formula  system  method  computed band gap [eV]
Sr4ZnIn  (110) film, about 8 Å thick, with Ga for the outermost In  HSE12+SOC  0.00